Task: estimate the MGGAC result for C20H17ClN2O4 (P1, No. 1) (at 2 GPa) (remark: doubtful).
Answer: orientationally averaged effective hole mass (harmonic average) 3.092 m₀

Q: What does DFT (PBEsol) give for Mg2TiO4 (Imma, No. 74) (under biaxial strain of -1.6% in the (010) plane) (remark: doubtful)?
A: The orientationally averaged effective hole mass (harmonic average) is 2.047 m₀.

Q: What does r²SCAN+D4 give for C18H4Cl4As4S4 (P-1, No. 2) (-1.5% strain applied along the [001] axis) (remark: doubtful)?
A: The orientationally averaged effective hole mass (harmonic average) is 2.443 m₀.

Task: estimate the r2SCAN meta-GGA result for Al2NP (Pmn21, No. 31) (remark: doubtful).
Answer: orientationally averaged effective hole mass (harmonic average) 0.413 m₀

Q: What does r2SCAN meta-GGA give for BaHfPb2O6 (P4mm) (remark: doubtful)?
A: The orientationally averaged effective hole mass (harmonic average) is 0.683 m₀.

Q: What does HSE06+D3 give for CuC2N3 (Cmcm) (+2% uniaxial strain along [001]) (remark: doubtful)?
A: The orientationally averaged effective hole mass (harmonic average) is 1.090 m₀.

Task: estimate the rev-vdW-DF2 result for PbIBr2 (C2/m) (remark: doubtful).
Answer: orientationally averaged effective hole mass (harmonic average) 0.419 m₀

Task: estimate the r²SCAN+D3(BJ)-ATM result for SnPt2S3Se3 (P3m1, No. 156) (under biaxial strain of -2.4% in the (0001) plane).
Answer: orientationally averaged effective hole mass (harmonic average) 0.596 m₀, E_strained − E_unstrained 14.97 meV per atom and mean in-plane stress σ_∥ (positive = tensile) -4.679 GPa

Q: What does r2SCAN meta-GGA give for palmierite-type Ba3V2O8 ((0001) biaxial strain, ε_∥ = +2%, ε_⊥ = 0)?
A: The orientationally averaged effective hole mass (harmonic average) is 2.386 m₀ and the mean in-plane stress σ_∥ (positive = tensile) is 3.010 GPa.

Q: What does r²SCAN+D3(BJ) give for CS2 (Cmce, No. 64) (at 3 GPa) (remark: doubtful)?
A: The orientationally averaged effective hole mass (harmonic average) is 0.770 m₀.

Task: estimate the DFT (PBEsol) result for Y2S2Te (I4/mmm, No. 139).
Answer: orientationally averaged effective hole mass (harmonic average) 0.298 m₀ and median of the energy distribution of optical transitions 3.622 eV

Q: What does rVV10 give for CIn4Cl6O (R3m, No. 160) (at 1 GPa)?
A: The orientationally averaged effective hole mass (harmonic average) is 1.034 m₀.

Task: estimate the GFN1-xTB (tight binding) result for W3Se3S2Te (Cm, No. 8) (+4.5% [100]/[010] shear strain) (remark: doubtful: it relaxed to a cell whose proportions differ from the given one's by over 8%).
Answer: orientationally averaged effective hole mass (harmonic average) 0.543 m₀, E_strained − E_unstrained 9.709 meV per atom and shear component of the stress tensor 3.835 GPa

Task: estimate the r²SCAN+rVV10 result for PoSe2 (R-3m, No. 166).
Answer: orientationally averaged effective hole mass (harmonic average) 0.471 m₀, Voigt–Reuss–Hill shear modulus 16.10 GPa, VRH-averaged elastic modulus E 40.78 GPa, elastic stiffness coefficient c11 77.99 GPa and elastic stiffness coefficient c12 23.05 GPa

Q: What does DFT (PBEsol) give for LuOH (R-3m)?
A: The orientationally averaged effective hole mass (harmonic average) is 0.741 m₀.

Task: estimate the r2SCAN meta-GGA result for KNaCdSnS4 (I-4, No. 82) (+0.75% [100]/[001] shear strain).
Answer: orientationally averaged effective hole mass (harmonic average) 0.963 m₀, E_strained − E_unstrained 0.070 meV per atom and shear component of the stress tensor 0.107 GPa